{"compound": "gaseous HfMe(OMe)⁻", "system": "doublet, anion of: methoxo(methyl)hafnium", "method": "ωB97X-D3(BJ)", "ZPVE [eV]": 1.982}
{"compound": "gaseous CuCp(C2Me2)⁻", "system": "doublet, anion of: (2-butyne)(cyclopentadienyl)copper", "method": "ωB97X-D3(BJ)", "remark": "the ion is at best metastable", "ZPVE [eV]": 4.525}
{"compound": "gaseous butyrolactone", "system": "name: γ-butyrolactone", "method": "ωB97X-D3(BJ)", "ZPVE [eV]": 2.711}
{"compound": "gaseous NbCl2⁻", "system": "triplet, anion of: niobium dichloride", "method": "ωB97X-D3(BJ)", "remark": "a ground state's spin is unsure", "ZPVE [eV]": 0.049}
{"compound": "gaseous RuCl(CO)⁻", "system": "triplet, anion of: carbonylchlororuthenium", "method": "ωB97X-D3(BJ)", "ZPVE [eV]": 0.236, "lowest harmonic wavenumber ν̃_min [cm^-1]": 66, "highest harmonic vibrational frequency [cm^-1]": 1912}
{"compound": "gaseous SbBr2⁻", "system": "triplet, anion of: antimony dibromide", "method": "ωB97X-D3(BJ)", "remark": "a ground state's spin is unsure", "ZPVE [eV]": 0.023}
{"compound": "gaseous LuF", "system": "name: lutetium monofluoride", "method": "ωB97X-D3(BJ)", "ZPVE [eV]": 0.038, "ω_e [cm^-1]": 607}
{"compound": "gaseous InMe2(OtBu)⁺", "system": "doublet, cation of: (tert-butoxo)dimethylindium", "method": "ωB97X-D3(BJ)", "ZPVE [eV]": 5.348}
{"compound": "gaseous WCp2", "system": "name: bis(cyclopentadienyl)tungsten", "method": "ωB97X-D3(BJ)", "ZPVE [eV]": 4.582}
{"compound": "gaseous Hf(OEt)2", "system": "name: diethoxohafnium", "method": "ωB97X-D3(BJ)", "ZPVE [eV]": 3.831}
{"compound": "gaseous SnMeCl2", "system": "name: dichloro(methyl)tin", "method": "ωB97X-D3(BJ)", "ZPVE [eV]": 1.039, "lowest harmonic wavenumber ν̃_min [cm^-1]": 68, "highest harmonic vibrational frequency [cm^-1]": 3203}
{"compound": "gaseous SiH(NHMe)", "system": "name: hydrido(methylamido)silicon", "method": "ωB97X-D3(BJ)", "ZPVE [eV]": 1.708, "lowest harmonic wavenumber ν̃_min [cm^-1]": 195, "highest harmonic vibrational frequency [cm^-1]": 3623}